{"formula": "amorphous InGaZnO4 (cooled at 3 K/ps)", "case": "Zn atom (bonded to 4 O; 3.38 Å from the defect) at interstitial H (charge -1; as a hydroxyl; nearest metals Zn at 2.2 Å, In at 2.6 Å, Ga at 2.6 Å, In at 2.7 Å and In at 2.8 Å)", "xc": "DFT-r2SCAN", "remark": "not checked against measurements; a learned potential made the glass; metals trap two of the electrons, and in HSE06 such forms are almost never as stable as charge +1; includes a lasting rearrangement of the glass; without the cell's charged background, about 0.2 eV higher per unit of positive charge; with the core hole its sign may differ", "initial-state contribution to the Zn 1s binding energy shift from the average over Zn atoms in the defect-free film [eV]": 0.20, "Zn 1s binding energy shift without final-state effects, relative to the same atom in the absence of the defect [eV]": 0.18}
{"formula": "magnesium- and fluorine-doped TiO2 anatase (1 Mg in place of titanium and 2 F in place of oxygen in 16 formula units)", "case": "stress-free C2 structure, lowest-energy arrangement identified, parent anatase axes, a ≤ b", "xc": "DFT-PBEsol", "remark": "the same calculation in r2SCAN+rVV10 missed its lab check", "ω_soft (E ∥ a) [cm-1]": 246, "frequency of the soft mode polarized along b [cm-1]": 246, "soft TO mode frequency for E ∥ c [cm-1]": 319, "relative contribution of the soft mode to the lattice dielectric constant along a": 0.15, "fraction of the b-axis ionic permittivity due to the soft mode": 0.15, "fraction of the c-axis ionic permittivity due to the soft mode": 0.62}
{"formula": "cubic tantalum (Ta)", "sg": "Im-3m", "case": "vacancy-mediated jump of one Si solute atom into an adjacent vacant Ta site, 2.86 Å hop along (0.5, 0.5, 0.5) in fractional coordinates", "xc": "DFT-PBEsol", "remark": "not checked against measurements", "migration barrier [eV]": 0.49}
{"formula": "Ga2O3 in the amorphous phase", "case": "H atom (neighbours Ga at 1.65 Å (which has 4 O), Ga at 1.70 Å (4 O); nearest O at 2.35 and 2.46 Å) at an O vacancy holding one H (charge 0; as H on metal; the missing O was bonded to 3 Ga; nearest metals Ga at 1.7 Å, Ga at 1.8 Å, Ga at 2.4 Å, Ga at 3.0 Å and Ga at 3.2 Å)", "xc": "LAK on r2SCAN geometries", "remark": "a learned potential made the glass; this form is never the stable one in HSE06", "s-orbital spin population in the atom's PAW sphere [electrons]": 0.000}
{"formula": "methylated amorphous SiO2 (a model of SiOCH), with 2.8 Si-CH3 and 1.4 OH per nm², carrying the product of O-H* + Ru(dmbd)(CO)3 → O-Ru(CO)3(dmbd·H)*", "case": "reaction Ru(CO)3(dmbd·H)* + H2 → RuH(CO)3* + dmbd·H2, 1.45 nm² periodic slab, gas held at 10 Pa", "xc": "transition-state theory on ωB97M-V//r2SCAN+rVV10", "remark": "not checked against measurements; one patch of a glass that a learned potential made; the slab may have a lower form", "Ea for desorption of the gaseous product (Arrhenius, 250 °C) [eV]": 0.78, "lg(k_des/s⁻¹) for gaseous product desorption, T = 250 °C": 9.7}
{"formula": "self-trapped-hole peroxide state (q = +2) in a-In-Ga-Zn-O with In:Ga:Zn = 4:1:1", "case": "on atoms within a few Å of an O site at the VBM, initially bonded to Zn (1.91 Å), Zn (1.91 Å) and In (2.12 Å)", "xc": "DFT-r2SCAN", "remark": "a learned potential made the glass; not checked against measurements, and a related check on crystals missed; a single hole may be bound too weakly; one site in one model; the holes would rather be in the valence band", "correlation energy U including structural relaxation [eV]": -0.04}
{"formula": "antiperovskite Sc3InC", "sg": "Pm-3m", "case": "r2SCAN structure", "xc": "DFT-PBEsol", "remark": "its Fermi surface is small, so slight doping could change this greatly", "ρλ at constant λ [×10⁻¹⁶ Ω m²]": 249}
{"formula": "CH3CCN(CH3)CH3* on Al/Ni-terminated NiAl(110)", "xc": "rev-vdW-DF2", "shortest adsorbate-to-substrate C–Al bond distance [Å]": 2.01, "shortest adsorbate-to-substrate C–Ni bond distance [Å]": 1.99, "shortest adsorbate-to-substrate N–Al bond distance [Å]": 2.09, "maximum C-C bond length within the adsorbate [Å]": 1.51, "longest intra-adsorbate C-N bond length [Å]": 1.50}
{"formula": "Al2O3 (amorphous, 7.2 surface OH per nm²)", "case": "N atom (in C12H33HfN4; bonded to H, 2 C and Hf; donating an H bond to O) of reacted Hf(NEtMe)4 (turned into C12H33HfN4 (with H from the slab, on O)), adsorption density 0.45 nm⁻²", "xc": "HSE06 ΔSCF on r2SCAN+rVV10 geometries", "remark": "its lab check passed, but had no case like this; one small patch, and a learned potential made the glass; the surface is metastable, as it has a lower form; other products may be lower", "N 1s core-level binding energy (CLBE, from the surface's pre-adsorption vacuum level, aligned to one measured peak) [eV]": 404.83}
{"formula": "unsupported (100) nanosheet comprising 8 cationic layers of t-Hf0.5Zr0.5O2 (P42/nmc)", "case": "indices defined for lattice constants 3.6, 3.6, 5.2 Å, hafnium and zirconium occupying alternate planes, nothing adsorbed", "xc": "LDA on r2SCAN+rVV10 geometries", "remark": "not checked against measurements", "parent-crystal ΔE vs. bulk monoclinic (P21/c) [meV per cation]": 84.5}
{"formula": "the gas-phase dissociative ionization e⁻ + Rh(CO)(NO) → Rh(NO) + CO⁺ + 2 e⁻", "xc": "ωB97M-V//ωB97X-D3(BJ)", "remark": "not checked against measurements", "thermochemical threshold Eth(0 K) [eV]": 15.87}
{"formula": "P21/c-phase ZrO2 doped with silicon (6.25% of cations) and containing uncompensated oxygen vacancies (1.56% of oxygen sites)", "case": "σ = 0, single SQS configuration, Zr30Si2O63", "xc": "r2SCAN+rVV10", "remark": "not checked against measurements", "bulk modulus (Voigt–Reuss–Hill average) [GPa]": 199, "GH [GPa]": 86}
{"formula": "B_Ru defect 4.2 Å below the Ru(0001) surface", "xc": "BEEF-vdW on rescaled rev-vdW-DF2 geometries", "remark": "the same calculation in rev-vdW-DF2 missed its lab check on pure metals", "substitutional incorporation energy (B source: gaseous BH3 minus 3/2 H2, Ru sink: crystalline Ru) [eV]": 1.13}
{"formula": "polar orthorhombic (Pca21) HfO2", "case": "(011) film, -3% epitaxial strain", "xc": "DFT (LDA)", "remark": "not checked against measurements", "theoretical energy band gap [eV]": 4.27}
{"formula": "(2×1)-reconstructed Si0.5Ge0.5(100) surface with each dimer atom terminated by one hydrogen atom", "case": "etch step (*Ge)(*GeH)(*Si)SiF + HF(g) + H2O(g) → (*Ge)(*GeH)SiF2 + *SiH + H2O(g) (HF breaking the Si-Si back bond, with H2O as the proton's relay), reacting Si initially bonded to F (1.61 Å), Si (2.36 Å), Ge (2.40 Å) and Ge (2.46 Å), breaking the 2.36 Å bond, cell area 1.22 nm²", "xc": "transition-state theory on r2SCAN+rVV10", "remark": "this method missed its lab check on barriers; one random arrangement of the alloy", "common logarithm of the rate coefficient in s⁻¹ for crossing the barrier from the adsorbed state at 25 °C": -7.3, "common logarithm of the rate coefficient in s⁻¹ for crossing the barrier from the adsorbed state at 250 °C": 0.6, "common logarithm of the rate coefficient in s⁻¹ for crossing the barrier from the adsorbed state at 600 °C": 4.7}
{"formula": "a-GaZnO (Ga:Zn = 2:1)", "case": "Zn atom (bonded to 4 O; 2.76 Å from the defect) at interstitial H (charge -1; as H on metal; nearest metals Zn at 1.6 Å, Zn at 1.7 Å, Zn at 2.4 Å, Zn at 2.8 Å and Ga at 3.5 Å)", "xc": "DFT-r2SCAN", "remark": "such values missed their lab check; a learned potential made the glass; usually not the lowest form at this charge; includes a lasting rearrangement of the glass", "⁶⁷Zn NQCC (C_Q) [MHz]": -30.7, "quadrupolar asymmetry": 0.81}
{"formula": "clean (110) facet of W", "case": "reaction Mo(CO)6 → Mo(CO)5* + CO* at a full inhibitor layer of butylphosphonic acid (bound by BuPO3H2 → PC4H10O3* + ½ H2; 5.4 per nm²), less one molecule per cell,, 1.48 nm² supercell", "xc": "r2SCAN+rVV10", "remark": "not checked against measurements; other bonds change too; the inhibitors move aside, over an unknown barrier; the reference layer relaxed to a lower form", "adsorbed-product state energy with respect to the isolated reactants [eV]": -0.73}
{"formula": "amorphous oxide with a metal composition of In:Ga:Zn = 5:1:6", "case": "Zn atom (bonded to 4 O; 2.11 Å from the defect) at an O vacancy (charge 0; the missing O was bonded to 2 In and 2 Zn; nearest metals In at 1.6 Å, Zn at 1.8 Å, Zn at 2.1 Å, In at 2.3 Å and Ga at 3.7 Å)", "xc": "LAK on r2SCAN geometries", "remark": "such values missed their lab check; a learned potential made the glass", "⁶⁷Zn NQCC (C_Q) [MHz]": -7.1}
{"formula": "clean Co(0001) single-crystal surface", "case": "ordered monolayer of the thiol C4H10S (R-SH → RS* + ½ H2, R = butyl), surface density 3.81 molecules per nm², 1 in each cell", "xc": "r2SCAN+rVV10 on rev-vdW-DF2 geometries", "remark": "not checked against measurements", "per-molecule reaction energy ΔEr (from the uncoated surface and gaseous reactant, ΔEr < 0 favorable) [eV]": -1.99, "WF of the uncoated surface [eV]": 5.12}
{"formula": "an O vacancy near the interface of nitrided SiO2 on the polar faces of 4H-SiC", "case": "4.6 Å into the amorphous SiO2 from interface 1, the Si face, (0001), of 4H-SiC against nitrided SiO2, at a site bonded to 2 Si", "xc": "TASK", "remark": "one site in one model; shallow levels aren't counted", "stable charge state across the 4H-SiC band gap [e]": 0.00}
{"formula": "stack of hcp osmium (0001) topped by hcp ruthenium (0001)", "case": "lowest layer listed first, strain within 0.6%, close-packed rows parallel", "xc": "DFT-PBEsol", "remark": "the same calculation in r2SCAN missed its lab check; an idealized interface", "Wad (Ru on Os) [J/m2]": 6.55}
{"formula": "hexagonal molybdenum phosphide (MoP)", "sg": "P-6m2", "case": "isolated 3.02 nm thick (0001) slab, 19-atomic-layer slab, Mo termination on both surfaces, 300 K, current ∥ [11-20]", "xc": "PBEsol on rescaled r2SCAN geometries", "remark": "not checked against measurements", "ballistic conductance divided by width (Gb/W) [G₀/nm]": 24.0, "G_ballistic/A [×10¹⁵ S/m²]": 0.621, "(G_bal/A)/(G_bal/A)_bulk": 0.989, "fraction of bulk conductivity at the same constant scattering time": 0.698}
{"formula": "amorphous In-Ga-Zn oxide (In:Ga:Zn = 4:2:3)", "case": "In atom (bonded to 5 O at 2.05 to 2.23 Å), defect-free, quenched sample 4", "xc": "LAK on r2SCAN geometries", "remark": "such values missed their lab check, which had only other elements; a learned potential made the glass", "indium-115 quadrupolar coupling C_Q [MHz]": -273}
{"formula": "Ta3N5 glass", "case": "reaction Ta-N + H2O → Ta-OH + H-N of one molecule with one Ta-N bond, one scissile bond of 2.06 Å selected for a low-lying transition state, with 6 N around the target Ta and 3 Ta around the leaving N, whose other bonds are at 103° and 119° to it", "xc": "transition-state theory on r2SCAN+rVV10", "remark": "not checked against measurements; a learned potential made the glass; other bonds change too; the search is unsure in glasses with a metal; the attacked bond doesn't fully break; no tunnelling or back reaction", "log₁₀ k_eff (effective rate per bond in s⁻¹, equilibrium with 1 bar gas, 400 °C)": 7.3, "log₁₀ k_eff (effective rate per bond in s⁻¹, equilibrium with 1 bar gas, 900 °C)": 6.4}
{"formula": "native oxide of tungsten, modeled as amorphous WO3 with 4.1 OH per nm²", "case": "reaction O-[C3H9Si]* + MoCl5 → O-MoCl4* + [C3H9Si]Cl at a full inhibitor layer of (dimethylamino)trimethylsilane (bound by SiMe3(NMe2) + H* → SiC3H9* + C2H7N; 2.7 per nm²), 1.46 nm² supercell", "xc": "rev-vdW-DF2//r2SCAN+rVV10", "remark": "not checked against measurements; a surface atom is drawn up, over an unknown barrier; an unconfirmed saddle; one patch of a glass that a learned potential made", "transition-state energy relative to the separated reactants [eV]": 1.74, "reaction barrier from the adsorbed state [eV]": 2.18}
{"formula": "amorphous Si3N4 with 4.3 NH2 and 4.3 NH per nm²", "case": "reaction C3H8Cl2NSi* + H* → C3H9Cl2NSi at a full inhibitor layer of trichloro(propyl)silane (bound by Si(nPr)Cl3 + H* → SiC3H7Cl2* + HCl; 2.6 per nm²), 1.16 nm² cell", "xc": "transition-state theory on rev-vdW-DF2//r2SCAN+rVV10", "remark": "r2SCAN+rVV10 missed its lab check on layers' densities and losses; its edge-sharing tetrahedra may be unusually reactive; one patch of a glass that a learned potential made; the slab has a lower form", "activation energy of the forward reaction from the local Arrhenius slope at 250 °C [eV]": 2.58, "common logarithm of the forward-reaction rate coefficient in s⁻¹ at 250 °C": -11.4}
{"formula": "amorphous oxide with a metal composition of In:Ga:Zn = 1:2:1", "case": "Ga atom (bonded to 4 O; to 5 O without the defect; 2.07 Å from the defect) at an O vacancy holding two H (charge +2; as one H on metal and a hydroxyl; the missing O was bonded to 2 In, 1 Ga and 1 Zn; nearest metals Zn at 2.0 Å, Ga at 2.1 Å, In at 2.5 Å, In at 2.9 Å and Ga at 3.2 Å)", "xc": "DFT-r2SCAN", "remark": "such values missed their lab check; a learned potential made the glass", "⁷¹Ga C_Q [MHz]": 13.7, "quadrupolar asymmetry": 0.29}
{"formula": "the gas-phase reaction SiH3OCH(CH2N(CH3)2)(CH3) → CH3N(CH2)CH3 + SiH3OCHCH3", "xc": "a collision-limit estimate on CCSD(T)//PBE0-D3(BJ) with Lindemann falloff", "remark": "not checked against measurements", "log10 of the upper limit to the rate constant in s⁻¹ at 300 °C in 100 Pa of N2": -9.0}
{"formula": "N at the Σ13 (431)[-111] symmetric tilt grain boundary in bcc Mo", "case": "0.99 solute atoms per nm²", "xc": "DFT-r2SCAN", "remark": "this method missed its lab check", "solute segregation energy from its most stable site in bulk Mo to the most favourable segregation site (negative for exothermic segregation) [eV]": -1.66}
{"formula": "a-GaZnO (Ga:Zn = 5:1)", "case": "O atom (bonded to 2 Ga and 1 Zn; 3.69 Å from the defect) at an O vacancy holding one H (charge -1; as H on metal; the missing O was bonded to 3 Ga; nearest metals Ga at 1.5 Å, Ga at 1.7 Å, Ga at 1.9 Å, Ga at 3.3 Å and Ga at 3.5 Å)", "xc": "LAK on r2SCAN geometries", "remark": "such values missed their lab check; a learned potential made the glass; metals trap two of the electrons, and in HSE06 such forms are almost never as stable as charge +1", "¹⁷O C_Q [MHz]": 5.60}
{"formula": "gas-phase dissociative ionization e⁻ + AlMe(OiPr) → Al(OiPr)⁺ + CH3 + 2 e⁻", "xc": "CCSD(T)//ωB97X-D3(BJ)", "remark": "not checked against measurements", "thermochemical threshold Eth(0 K) [eV]": 9.92}
{"formula": "Si(100)-(2×1), with one OH and one H on each dimer, and every OH on the same side of the row", "case": "C atom (in CO2; bonded to 2 O, and to Si of the surface) of reacted CO2 (inserted into a surface Si-Si bond), coverage 0.85 per nm²", "xc": "r2SCAN ΔSCF on r2SCAN+rVV10 geometries", "remark": "not checked against measurements; other products may be lower", "C 1s BE shift, initial-state part (reference: C bonded to 2 O in gas-phase CO2) [eV]": -1.37}